Simulation summary

PBE0-D3(BJ)//ωB97X-D3(BJ) gives the gas-phase ion-pair formation e⁻ + SiMeI3 → SiMeI2⁺ + I⁻ + e⁻ (remark: not checked against measurements) a reaction threshold energy from thermochemistry at 0 K of 7.06 eV.
CCSD(T)//ωB97X-D3(BJ) predicts that the gas-phase dissociative electron attachment e⁻ + LaCp → La + Cp⁻ (remark: not checked against measurements; a ground state's spin is unsure; spin-contaminated; an atom's spin-orbit lowering may be too small) has a reaction threshold energy from thermochemistry at 0 K of 2.29 eV.
B2GP-PLYP-D3(BJ)//ωB97X-D3(BJ) gives dissociative electron ionisation of an isolated IO2 molecule giving neutral IO, O⁺ and 2 outgoing electrons (remark: not checked against measurements) a reaction threshold energy from thermochemistry at 0 K of 16.21 eV.
PBE0-D3(BJ)//ωB97X-D3(BJ) gives the gas-phase dissociative electron attachment e⁻ + SiH3(SMe) → SiH3⁻ + SMe (remark: not checked against measurements) a reaction threshold energy from thermochemistry at 0 K of 2.15 eV.
ωB97M-V//ωB97X-D3(BJ) predicts that the gas-phase ion-pair formation e⁻ + CH2FCN → CHFCN⁺ + H⁻ + e⁻ (parent molecule: fluoroacetonitrile) (remark: not checked against measurements) has a reaction threshold energy from thermochemistry at 0 K of 12.92 eV.
B2GP-PLYP-D3(BJ)//ωB97X-D3(BJ) predicts that the gas-phase dissociative ionization e⁻ + AcOEt → CH3CH2OCO⁺ + CH3 + 2 e⁻ (parent molecule: ethyl acetate) (remark: this method's mean absolute error is over its lab check's limit) has a reaction threshold energy from thermochemistry at 0 K of 10.82 eV.
PBE0-D3(BJ)//ωB97X-D3(BJ) predicts that the gas-phase ion-pair formation e⁻ + BCl2(OPh) → BCl2⁺ + OPh⁻ + e⁻ (remark: not checked against measurements) has a reaction threshold energy from thermochemistry at 0 K of 10.02 eV.
PBE0-D3(BJ)//ωB97X-D3(BJ) gives the gas-phase dissociative ionization e⁻ + borazine → H5B3N3⁺ (SMILES [B]1NBNBN1) + H + 2 e⁻ (remark: not checked against measurements) a reaction threshold energy from thermochemistry at 0 K of 11.20 eV.
ωB97M-V//ωB97X-D3(BJ) gives the gas-phase ion-pair formation e⁻ + SiH2(NCO) → SiH(NCO)⁺ + H⁻ + e⁻ (remark: not checked against measurements) a reaction threshold energy from thermochemistry at 0 K of 10.43 eV.
PBE0-D3(BJ)//ωB97X-D3(BJ) predicts that dissociative ionization of gas-phase AsHF2 by electron impact to give AsF2⁺ + H + 2e⁻ (remark: not checked against measurements) has a reaction threshold energy from thermochemistry at 0 K of 11.89 eV.
B2GP-PLYP-D3(BJ)//ωB97X-D3(BJ) predicts that electron-impact dissociative attachment of FeOCl2 gas forming FeOCl and Cl⁻ (remark: not checked against measurements; the double hybrid and the other functionals disagree; spin-contaminated; a ground state's spin is unsure) has a reaction threshold energy from thermochemistry at 0 K of -2.22 eV.
CCSD(T)//ωB97X-D3(BJ) gives the gas-phase dissociative ionization e⁻ + SeCl(SMe) → Se(SMe)⁺ + Cl + 2 e⁻ (remark: not checked against measurements; spin-contaminated) a reaction threshold energy from thermochemistry at 0 K of 10.78 eV.
B2GP-PLYP-D3(BJ)//ωB97X-D3(BJ) predicts that the production of NH2⁻ plus WF4 by dissociative attachment of a free electron to vapor-phase WF4(NH2) (remark: not checked against measurements) has a reaction threshold energy from thermochemistry at 0 K of 3.01 eV.
r²SCAN-D4//ωB97X-D3(BJ) predicts that the gas-phase dissociative ionization e⁻ + AlCl3(PMe3) → AlCl2(PMe3) + Cl⁺ + 2 e⁻ (remark: not checked against measurements) has a reaction threshold energy from thermochemistry at 0 K of 18.22 eV.
PBE0-D3(BJ)//ωB97X-D3(BJ) predicts that the gas-phase dissociative electron attachment e⁻ + WCp(CO)2(NO) → WCp(CO)2 + NO⁻ (remark: not checked against measurements; a ground state's spin is unsure) has a reaction threshold energy from thermochemistry at 0 K of 3.94 eV.
PBE0-D3(BJ)//ωB97X-D3(BJ) gives the gas-phase dissociative ionization e⁻ + FeCpH(CO) → FeCp(CO)⁺ + H + 2 e⁻ (remark: not checked against measurements; a ground state's spin is unsure) a reaction threshold energy from thermochemistry at 0 K of 9.16 eV.